Simulation summary

crystal & system & theory & remark & result \\
\hline
bare (110)-oriented tantalum surface & Si atom (in C6H14NSi; bonded to N, and to 4 Ta of the surface) of reacted SiH3(NiPr2) (split into C6H14NSi (on Ta) and 3 × H (on Ta)), coverage = 0.81/nm2 & RPBE ΔSCF on r²SCAN+rVV10 geometries & not checked against measurements; other products may be lower & ΔBE(Si 2p3/2) vs. Si bonded to 3 H and N in SiH$_{3}$(NiPr$_{2}$)(g) (adsorbate-free surface work function added) -3.08 eV \\
hydroxylated (1$\bar{1}$02) surface of α-Al$_{2}$O$_{3}$ with OH coverages of 4.1 nm⁻² (terminal) and 4.1 nm⁻² (bridging) & Si atom (in Cl3Si; bonded to 3 Cl, and to O of the surface) of reacted SiCl4 (split into Cl3Si (on O) and Cl (on Al)), coverage = 0.82/nm2 & PBEsol ΔSCF on r²SCAN+rVV10 geometries & not checked against measurements; other products may be lower & Si 2p3/2 core-level shift with respect to Si bound to 4 Cl atoms in gaseous SiCl$_{4}$ -0.86 eV \\
(2×2)-O/Ru(0001) (0.25 ML, hcp hollow) & Si atom (bonded to H and 2 N, and to O and Ru of the surface) of intact adsorbed SiH2(NMe2)2, coverage = 0.99/nm2 & PBEsol ΔSCF on r²SCAN+rVV10 geometries & not checked against measurements; at best metastable, as a reacted form is lower; a bond of the surface opens & core-level Si 2p3/2 binding-energy shift (relative to Si bonded to 2 H and 2 N in gaseous SiH2(NMe2)2, after adding the adsorbate-free surface's work function) -0.57 eV \\
adsorbate-free (111) surface of CoSi$_{2}$ with Si/Co/Si as its top three atomic layers & Si atom (bonded to 3 H and N) of intact adsorbed SiH3(NMe2), coverage = 0.91/nm2 & PBEsol ΔSCF on r²SCAN+rVV10 geometries & not checked against measurements; at best metastable, as a reacted form is lower & core-level Si 2p3/2 binding-energy shift (relative to Si bonded to 3 H and N in gaseous SiH3(NMe2), after adding the adsorbate-free surface's work function) -0.28 eV \\
bare (0001)-oriented rhenium surface & Si atom (in C3H9Si; bonded to 3 C, and to 3 Re of the surface) of the adsorbed product of the step SiMe3(NMe2) → SiMe3* + NMe2*, coverage = 0.95/nm2 & PBEsol ΔSCF on r²SCAN+rVV10 geometries & not checked against measurements; the product may have lower forms & core-level Si 2p3/2 binding-energy shift (relative to Si bonded to N and 3 C in gaseous SiMe3(NMe2), after adding the adsorbate-free surface's work function) -0.89 eV \\
clean Ge(100)-p(2×2) with buckled dimers & Si atom (bonded to O and 3 C) of intact adsorbed SiMe3(OMe), coverage = 0.78/nm2 & r²SCAN ΔSCF on r²SCAN+rVV10 geometries & not checked against measurements & core-level Si 2p3/2 binding-energy shift (relative to Si bonded to O and 3 C in gaseous SiMe3(OMe)) 0.22 eV; initial-state part of the Si 2p3/2 shift (relative to Si bonded to O and 3 C in gaseous SiMe3(OMe)) 1.66 eV; final-state (screening) part of the Si 2p3/2 shift (relative to Si bonded to O and 3 C in gaseous SiMe3(OMe)) -1.44 eV \\
bare (0001)-oriented titanium surface & Si atom (in C5H14NSi; bonded to N and 3 C) of reacted SiMe3(NMe2) (split into C5H14NSi (on Ti) and H (on Ti)), coverage = 0.84/nm2 & PBEsol ΔSCF on r²SCAN+rVV10 geometries & not checked against measurements; other products may be lower & core-level Si 2p3/2 binding-energy shift (relative to Si bonded to N and 3 C in gaseous SiMe3(NMe2), after adding the adsorbate-free surface's work function) -0.06 eV \\
bare 4H-SiC(11$\bar{2}$0) & Si atom (bonded to 3 C and N) of intact adsorbed SiMe3(NMe2), coverage = 0.93/nm2 & PBEsol ΔSCF on r²SCAN+rVV10 geometries & not checked against measurements; at best metastable, as a reacted form is lower & ΔBE(Si 2p3/2) vs. Si bonded to N and 3 C in Me3SiNMe2(g) 0.86 eV \\
amorphous SiO$_{2}$ with 4.1 OH groups/nm² & Si atom (in a molecule with no bond to the surface; bonded to 2 C and 2 Cl) of intact adsorbed SiMe2Cl2, coverage = 0.69/nm2 & PBEsol ΔSCF on r²SCAN+rVV10 geometries & not checked against measurements; one small patch, and a learned potential made the glass; the surface is metastable, as it has a lower form & core-level Si 2p3/2 binding-energy shift (relative to Si bonded to 2 C and 2 Cl in gaseous SiMe2Cl2) -0.40 eV \\
dimerized Si(100) (2×1) with a monolayer of Cl, one on each dimer atom & Si atom (in F2Si; bonded to 2 F, and to Cl and Si of the surface) of reacted SiF2 (turned into ClF2Si (with Cl from the slab, on Si)), coverage = 0.85/nm2 & HSE06 ΔSCF on r²SCAN+rVV10 geometries & not checked against measurements; other products may be lower & Si 2p3/2 core-level shift with respect to Si bound to 2 F atoms in gaseous SiF$_{2}$ -2.16 eV \\
AlN(10-10), with one OH on each top Al and one H on each top N & Si atom (bonded to 2 H and 2 Cl, and to O of the surface) of intact adsorbed SiH2Cl2, coverage 1.08 per nm² & r²SCAN ΔSCF on r²SCAN+rVV10 geometries & not checked against measurements; the surface is metastable, as it has a lower form & Si 2p3/2 core-electron binding energy shift (ΔCEBE) from Si attached to 2 H and 2 Cl in an isolated SiH$_{2}$Cl$_{2}$ molecule -1.96 eV; initial-state component of the Si 2p3/2 chemical shift with respect to silicon bonded to 2 hydrogen and 2 chlorine atoms in gaseous SiH$_{2}$Cl$_{2}$ -0.80 eV; core-hole screening contribution to the Si 2p3/2 BE shift (referenced to Si with 2 H and 2 Cl bonded neighbors in SiH$_{2}$Cl$_{2}$ vapor) -1.16 eV \\
hydroxylated monoclinic ZrO$_{2}$ ($\bar{1}$11) facet with 4.5 μ-OH groups per nm² & Si atom (bonded to 3 H and Si, and to 2 O of the surface) of intact adsorbed Si2H6, coverage = 0.75/nm2 & r²SCAN ΔSCF on r²SCAN+rVV10 geometries & not checked against measurements; a bond of the surface opens & Si 2p3/2 core-level shift with respect to Si bound to 3 H and another Si in gaseous Si$_{2}$H$_{6}$ -1.62 eV; Si 2p3/2 chemical shift in the initial-state approximation, referenced to silicon bonded to 3 H and one Si in the free Si$_{2}$H$_{6}$ molecule 0.03 eV; Si 2p3/2 BE shift due to final-state effects (ref. Si bound to 3 H and Si in Si$_{2}$H$_{6}$ vapour) -1.65 eV \\